monoclinic Gd$_2$WO$_6$ (C2/c) was studied in DFT (r2SCAN), where its bulk-to-shear modulus ratio equals 2.29, its compressional wave velocity equals 4.87 km s⁻¹, its shear wave velocity equals 2.56 km s⁻¹, its Debye velocity equals 2.86 km s⁻¹, its θ$_{Debye}$ equals 360 K and its minimal lattice thermal conductivity (k$_{min}$) equals 1.0 W/mK. Within DFT (r2SCAN), cubic Na$_{10}$YbSn$_{12}$ (I$\bar{4}$3m) is found to have a bulk-to-shear modulus ratio of 1.93, a compressional wave velocity of 3.05 km s⁻¹, a shear wave velocity of 1.69 km s⁻¹, a Debye velocity of 1.88 km s⁻¹, a θ$_{Debye}$ of 179 K and a minimal lattice thermal conductivity (k$_{min}$) of 0.37 W/mK. Within DFT (r2SCAN), orthorhombic HfZr$_2$NiCu$_2$In$_3$ (Amm2) (remark: metallic, and in good metals electrons carry most of the heat) is found to have a bulk-to-shear modulus ratio of 1.94, a compressional wave velocity of 4.87 km s⁻¹, a shear wave velocity of 2.69 km s⁻¹, a Debye velocity of 3.00 km s⁻¹, a θ$_{Debye}$ of 341 K and a minimal lattice thermal conductivity (k$_{min}$) of 0.83 W/mK. Within r2SCAN+rVV10, monoclinic Y$_2$I$_3$ (C2/m) is found to have a bulk-to-shear modulus ratio of 1.66, a compressional wave velocity of 2.48 km s⁻¹, a shear wave velocity of 1.43 km s⁻¹, a Debye velocity of 1.59 km s⁻¹, a θ$_{Debye}$ of 140 K and a minimal lattice thermal conductivity (k$_{min}$) of 0.26 W/mK. Within DFT (r2SCAN), ThAgAsO (P4/nmm) is found to have a bulk-to-shear modulus ratio of 1.96, a compressional wave velocity of 4.48 km s⁻¹, a shear wave velocity of 2.47 km s⁻¹, a Debye velocity of 2.75 km s⁻¹, a θ$_{Debye}$ of 311 K and a minimal lattice thermal conductivity (k$_{min}$) of 0.75 W/mK. orthorhombic ZrPtSi$_2$ (Cmcm) was studied in DFT (r2SCAN) (remark: metallic, and in good metals electrons carry most of the heat), where its bulk-to-shear modulus ratio equals 2.15, its compressional wave velocity equals 5.62 km s⁻¹, its shear wave velocity equals 3.01 km s⁻¹, its Debye velocity equals 3.36 km s⁻¹, its θ$_{Debye}$ equals 394 K and its minimal lattice thermal conductivity (k$_{min}$) equals 1.0 W/mK. Within DFT (r2SCAN), tetragonal V$_3$Mn$_4$Co (P4/mmm) (remark: metallic, and in good metals electrons carry most of the heat) is found to have a bulk-to-shear modulus ratio of 1.27, a compressional wave velocity of 5.77 km s⁻¹, a shear wave velocity of 3.57 km s⁻¹, a Debye velocity of 3.94 km s⁻¹, a θ$_{Debye}$ of 502 K and a minimal lattice thermal conductivity (k$_{min}$) of 1.3 W/mK. Within DFT (r2SCAN), hexagonal GdCuSn (P6$_3$mc) (remark: metallic, and in good metals electrons carry most of the heat) is found to have a bulk-to-shear modulus ratio of 1.50, a compressional wave velocity of 4.24 km s⁻¹, a shear wave velocity of 2.52 km s⁻¹, a Debye velocity of 2.79 km s⁻¹, a θ$_{Debye}$ of 297 K and a minimal lattice thermal conductivity (k$_{min}$) of 0.66 W/mK.